{"formula": "inverse spinel MgFe2O4", "sg": "Imma", "xc": "r2SCANh", "remark": "in the model cell's axes, which needn't be the real crystal's", "elastic constant C11 [GPa]": 318, "elastic constant C12 [GPa]": 109, "elastic constant C13 [GPa]": 141, "elastic constant C33 [GPa]": 279, "elastic constant C44 [GPa]": 103, "elastic constant C66 [GPa]": 65.3}
{"formula": "Mg7Si4O14(OH)2", "sg": "C2", "xc": "vdW-DF3-opt2", "remark": "in the model cell's axes, which needn't be the real crystal's", "elastic constant C11 [GPa]": 254, "elastic constant C12 [GPa]": 65.2, "elastic constant C13 [GPa]": 86.1, "elastic constant C33 [GPa]": 276, "elastic constant C44 [GPa]": 87.7, "elastic constant C66 [GPa]": 83.0}